Calculated properties

Sr$_4$CuFe$_3$O$_{12}$ (No. 229)
functional: DFT-HSE06
maximum absolute local magnetic moment on Fe (atomic-sphere integration): 3.31 μ_B
maximum absolute local magnetic moment on Cu (atomic-sphere integration): 1.07 μ_B
maximum absolute local magnetic moment on O (atomic-sphere integration): 0.14 μ_B

CsMnSn$_2$Cl$_8$ (No. 2)
functional: DFT-HSE06
maximum absolute local magnetic moment on Mn (atomic-sphere integration): 3.72 μ_B

YBiFe$_6$(BO$_3$)$_8$ (No. 3)
functional: DFT-HSE06
maximum absolute local magnetic moment on Fe (atomic-sphere integration): 4.08 μ_B

C$_{22}$H$_{16}$CuN$_{10}$O$_6$ (No. 2)
functional: DFT-HSE06
maximum absolute local magnetic moment on Cu (atomic-sphere integration): 0.74 μ_B